| Crystal | Space group | Theory | Bulk modulus K [GPa] |
|---|---|---|---|
| InSiP | R3m | DFT (PBEsol) | 72 |
| AgY2AsTe2 | I-4m2 | PET-MAD-S 1.6 (machine-learned potential) | 42 |
| LiAlSnPbO6 | R3 | SevenNet-l3i5 (machine-learned potential) | 108 |
| ScZnGaSi | Pmmm | MACE-MPA-0 (machine-learned potential) | 88 |